Calculated properties

Pd4BaSb4 (space group Cmcm), (100) face by r²SCAN => surface energy 0.5 J/m^2
Al4Co2O9 (space group P-3c1) by G₀W₀@r²SCAN => computed spin-orbit-corrected G0W0 minimum direct gap 3.63 eV, smallest vertical gap minus band gap by single-shot GW including spin-orbit effects 0.03 eV
MoRbO3 (space group Pm-3m) by r²SCAN => enthalpy of formation -2.1 eV atom⁻¹
Ga2In5N7 (space group P31), temperature: 600, bands: hse06, doping: 19 by r²SCAN's bands fitted to HSE06's (with spin-orbit coupling) => band gap E_g used in the calculation (HSE06 including spin–orbit interaction, overlap counted as negative) 1.01 eV